Q: What does rev-vdW-DF2 give for Cp adsorbed on Al/Ni-terminated NiAl(110) precovered with 6.4 Al(CH3) per nm² (in-plane cell area 0.94 nm²)?
A: The longest C-C bond length in the adsorbate is 1.47 Å.

Task: estimate the r2SCAN + Boltzmann transport result for hexagonal close-packed ruthenium (10-11) with a thin melt-quenched TiN cap layer (105 Å² surface cell, slab cut so its surface layer lies 0.34 Å above the subsurface layer, covered by 44 atoms per nm², mean of 2 samples) (remark: this method missed its lab check; a learned potential made the layer; so thin a layer can crystallize, which makes the result depend on the cell).
Answer: fraction of drift momentum lost in surface scattering, 1 - p (0 if specular) 0.855, ⟨Δρ·d⟩ per surface, average over current directions, thick film 7.71 μΩ cm nm, thickness-normalized surface resistivity contribution, Δρ·t per surface, thick film, [1-210] current direction 7.60 μΩ cm nm and thickness-normalized surface resistivity contribution, Δρ·t per surface, thick film, [10-1-2] current direction 7.82 μΩ cm nm

Q: What does DFT-r2SCAN give for interstitial H at the metastable form of the Σ5 (310)[001] symmetric tilt grain boundary in θ-CuAl2 (most stable site, one solute atom per 0.91 nm²) (remark: a lower structure may exist)?
A: The shortest H-Al distance from the solute is 1.71 Å and the Voronoi cell volume of the H solute is 13.9 Å³.

Q: What does HSE06 on r2SCAN geometries give for B substituting for C at the interstitial-type Frank partial in carbon (space group Fd-3m, cubic) (Burgers vector 1/3⟨111⟩, line along ⟨110⟩, fault plane (111), core structure: 5/7 ring, with every atom fourfold, one defect per 10.1 Å of line) (remark: not checked against measurements)?
A: The equilibrium charge state q at the dislocation core for E_F = E_VBM + E_g/2 is -1 e, the stable q (bulk site, E_F − E_V = E_g/2) is -1 e, the Fermi level above the bulk VBM at which the defect at the core changes between charge states +1 and 0 is 0.61 eV and the Fermi level above the bulk VBM at which the defect at the core changes between charge states 0 and -1 is 0.66 eV.

Task: estimate the DFT (LDA) result for Ti-substituted Pca2₁ HfO2, 6.25% of cation sites ((111) thin film, in-plane biaxial strain 0%, one Hf30Ti2O64 quasirandom supercell, homogeneous ferroelectric switching with the path passing through the tetragonal polymorph) (remark: the same calculation in r2SCAN+rVV10 missed its lab check; the tetragonal structure is distorted; real films switch at far lower fields).
Answer: forward-switching intrinsic E_c, from the steepest gradient of the energy–polarization path 17.8 MV/cm and E_c (intrinsic, max. path slope, backward) 20.6 MV/cm

Task: estimate the HSE06 on r2SCAN geometries result for a Ga atom (neighbours O at 1.82, 1.86, 1.99 and 2.03 Å; nearest metal Ga at 2.81 Å; 1.82 Å from the defect) at an O vacancy (charge +1; the missing O was bonded to 3 Ga; nearest metals Ga at 1.6 Å, Ga at 1.8 Å, Ga at 2.1 Å, Ga at 3.2 Å and Ga at 3.9 Å) in indium gallium oxide (amorphous, 1 In per 5 Ga) (remark: not checked against measurements; a learned potential made the glass; this method's Ga and In couplings were 30 to 70% too small in two measured radicals; the isotropic part lacks core polarization; this form is never the stable one in HSE06).
Answer: Ga-69 isotropic HFCC 637 MHz, ⁶⁹Ga hyperfine tensor principal component with the smallest absolute value 597 MHz, intermediate-magnitude principal value of the ⁶⁹Ga hyperfine tensor 599 MHz and ⁶⁹Ga hyperfine coupling A_zz (largest-magnitude principal value) 713 MHz

Task: estimate the DFT-r2SCAN result for a substitutional fluorine impurity (F_O) in low-density (5.53 g cm⁻³) amorphous InGaZnO4 (at an O site originally bonded to Zn at 2.07 Å, In at 2.09 Å, In at 2.15 Å, Zn at 2.17 Å, Fermi level at the conduction band minimum, against ½F2 and ½O2) (remark: a learned potential made the glass; not checked against measurements; one site in one model; in a larger cell the conduction band may take its electrons; includes a lasting rearrangement of the glass).
Answer: formation energy of the defect in the -1 charge state 0.37 eV

Q: What does HSE06-D3(BJ)//r2SCAN+rVV10 give for the reaction H(g) + H* → H2(g) (abstraction by a radical) at a surface In atom on H-covered InN(0001) (H on three top atoms in four, 1.30 nm² cell) (remark: not checked against measurements)?
A: The reaction energy after desorption of the gaseous product, relative to the separated reactants is -2.01 eV, the energy of the adsorbed products relative to the separated reactants, before desorption is -2.19 eV and the E_des of the gaseous product is 0.18 eV.

Q: What does r2SCAN+rVV10 give for one Br atom on free-standing graphene with a six-atom hole (one ring) whose 6 rim atoms are replaced by N (remark: r2SCAN+rVV10 missed the one such barrier measured; may not be converged; the atom probably desorbs more easily than it passes)?
A: The sheet-crossing barrier E_b referenced to the landing site is 0.71 eV.

Q: What does ωB97X-D3(BJ) give for the gas-phase oxidative addition Ru(C2H5)Cp(CO) + H2O → RuH(C2H5)Cp(OH)(CO)?
A: The Hirshfeld atomic charge on ruthenium in reactant 1 is 0.29 e, the bond distance d(O–H) (reactant 2, reacting bond) is 0.96 Å, the Mayer bond order (MBO) of the reactive O–H bond in the second reactant is 1.00 and the Hirshfeld charge on O in the second reactant is -0.33 e.

Q: What does optB88-vdW//r2SCAN+rVV10 give for tetrakis(dimethylamido)hafnium adsorbed on a full inhibitor layer of pyrrole (bound by pyrrole → C4H4N* + ½ H2; 4.0 per nm²), less one molecule per cell, on clean Cu(111) (A = 1.48 nm² per cell) (remark: not checked against measurements; the inhibitors move aside, over an unknown barrier)?
A: The adsorption energy for molecular (undissociated) adsorption, negative if favourable is -1.36 eV.

Task: estimate the r2SCAN-D4//ωB97X-D3(BJ) result for the gas-phase dissociative ionization e⁻ + BH3(NMe3) → BH3 + NMe3⁺ + 2 e⁻ (remark: not checked against measurements).
Answer: reaction threshold energy from thermochemistry at 0 K 9.04 eV